Calculated properties

bond-breaking step MoO2F* → MoO2* + F* on carbon-precovered molybdenum (110), 7.1 C nm⁻², surface cell area 1.12 nm² by harmonic transition-state theory on RPBE//rev-vdW-DF2 (remark: the surface itself rearranges; the layer has a lower arrangement that the search missed; the barrier may be too high, as the path starts above the reactants' lowest state; the search may have missed a lower arrangement of the layer; may include a further rebuilding of the surface; DFT didn't follow the whole path) => log10 k_fwd (s⁻¹) at 200 °C 2.4, log10 k_fwd (s⁻¹) at 300 °C 4.1, log10 k_fwd (s⁻¹) at 400 °C 5.3